Calculated properties

Pb₂Zn₂SSe₃ [Pm, monoclinic] by DFT (PBE) (remark: doubtful) -> mean distance from the Zn site to its 6 nearest neighbours 2.871 Å
wolframite-type zinc tungstate by DFT (PBE) -> mean distance from the Zn site to its 6 nearest neighbours 2.140 Å
ZnSb₄ [P2₁/c, monoclinic] by DFT (PBE) -> mean distance from the Zn site to its 6 nearest neighbours 2.986 Å
ordered ZnSe₀.₂Te₀.₈ [C2/m, monoclinic] by DFT (PBE) -> mean distance from the Zn site to its 6 nearest neighbours 2.857 Å
Mg₂ZnCl₆ [C2/m, monoclinic] by PBE+D3(BJ) -> mean distance from the Zn site to its 6 nearest neighbours 2.477 Å
Pb₂ZnS₂Se [Cm, monoclinic] by DFT (PBE) (remark: doubtful: the cell's symmetry or starting geometry may have kept it from a lower structure) -> mean distance from the Zn site to its 6 nearest neighbours 2.803 Å
Zn4HfSnO8 [P2/m] by r2SCAN meta-GGA -> mean distance from the Zn site to its 6 nearest neighbours 2.314 Å
H₄MgZnO₄ [C2/m, monoclinic] by PBE+D3(BJ) -> mean distance from the Zn site to its 6 nearest neighbours 2.133 Å
ZnNiO₂ [C2/m, monoclinic] by DFT (PBEsol) (remark: not the ground state) -> mean distance from the Zn site to its 6 nearest neighbours 2.124 Å
zinc pyroarsenate [C2/m, monoclinic] by DFT (PBEsol) -> mean distance from the Zn site to its 6 nearest neighbours 2.109 Å